When a neutral Al vacancy (next to 6 Al and 6 Ga) in Ga2Al3 in R-3m (65-atom cell, Al-rich) is calculated with PET-OMat-S (machine-learned potential), the formation energy E_f is 0.27 eV.